Crystal  Space group  Case  Theory  Remark  Result
Mg4MnSTe4  I-4, #82  -  DFT (PBEsol)  -  hole effective mass (harmonic mean over directions) 0.934 m_0; maximum atom-resolved spin moment 4.178 Bohr magnetons
Sr5PbS6  P-31m, #162  -  DFT-LDA  -  ΔE_f -2.08 eV atom⁻¹
Rb2NaNF6  Fm-3m, #225  -  r2SCAN meta-GGA  -  ΔE_f -1.71 eV atom⁻¹
Ta2MnPd9  I4/mmm, #139  I4/mmm order with 56% unlike pairs  r2SCAN meta-GGA  -  electronic density of states near the Fermi level (within about 0.4 eV) 0.429 states/eV per atom; spin polarisation near the Fermi level 6.64 %; maximum atom-resolved spin moment 4.436 Bohr magnetons; configurational energy (P4/mmm ordering taken as zero) -6.834 meV per atom
Zr2Te  Cmcm  +1.5% biaxial strain in the (010) plane  rMS-RPBEl  -  electronic density of states near the Fermi level (within about 0.2 eV) 0.691 states/eV per atom
Cu2HPSe4  P1, #1  -  mBJ  -  calculated direct band gap 0.891 eV
CoCu6  Fmmm, #69  -  EAM (force field)  doubtful: it relaxed to a cell whose proportions differ from the given one's by over 8%  lowest optical phonon frequency at Γ (imaginary shown as negative) -77.18 cm-1
La2LuScO6  P-6m2  -  SevenNet-0 (machine-learned potential)  -  lowest optical phonon frequency at Γ (imaginary shown as negative) 78.92 cm-1